At the PBEsol+D3(BJ) level, Mg2SnGe2O8 [C2/m, monoclinic] (remark: doubtful: it includes the strain energy of another functional's geometry) shows an enthalpy of mixing ΔH_mix from the C2/m end members Mg2Ge3O8 and Mg2Sn3O8 of 16.50 meV/atom.